Calculated properties

PBEsol gives Ga substituting for Zn in MgZnO2 (Cm) (under -1.5% of biaxial strain in the (10-10) plane ({211} on the underlying cubic axes), 1 in 9) an energy of substitution of -0.06 eV.
PBE predicts that Sn incorporated on the Al sublattice in ordered MgAl0.5In0.5 (P2/m) (site fraction 1/8) has a density of states within about 0.4 eV of the Fermi energy of 0.386 states/eV per atom.